{"formula": "tetragonal AsFSr2", "sg": "P4/mmm, no. 123", "xc": "PBEsol", "unit-cell parameter a [Å]": 4.998, "lattice parameter c [Å]": 4.079, "crystal density [g/cm^3]": 4.387, "average nearest-neighbor distance [Å]": 2.681, "minimum first-shell coordination distance d_min of As [Å]": 3.226, "maximum first-shell bond length around arsenic [Å]": 3.226}
{"formula": "trigonal In4O7V2", "sg": "P-3m1, no. 164", "xc": "PBE", "effective mass of electrons [m_e]": 0.85}
{"formula": "trigonal CuPd5Sn6", "sg": "P-3m1, no. 164", "xc": "SevenNet-l3i5 (machine-learned potential)", "lowest optical phonon frequency at Γ (imaginary shown as negative) [cm⁻¹]": 37.83}
{"formula": "indium(III) arsenide", "case": "+2.4% biaxial strain parallel to (111), zero out-of-plane strain", "xc": "PBEsol+D3(BJ)", "elastic strain energy [meV per atom]": 13.76, "average in-plane stress (σxx + σyy)/2 (tensile > 0) [GPa]": 3.095}
{"formula": "rhombohedral PbSi6Sn", "sg": "R3m, no. 160", "xc": "GFN1-xTB (tight binding)", "mean atomic volume [Å^3/atom]": 24.6}
{"formula": "cubic AlCu", "sg": "Pm-3m, no. 221", "xc": "PBEsol", "electronic DOS in a window of about ±0.2 eV centered on the Fermi energy [states/eV per atom]": 0.344, "avg. Fermi velocity vF [10⁵ m/s]": 9.033}
{"formula": "trigonal ordered Cd0.5Zn0.5Te", "sg": "P3m1, no. 156", "xc": "PET-OMAD-S (machine-learned potential)", "mean atomic volume [Å^3/atom]": 31.1}
{"formula": "hexagonal NbZr9", "sg": "P-6m2, no. 187", "case": "under 10 GPa pressure", "xc": "LDA", "mean atomic volume [Å^3/atom]": 19.6}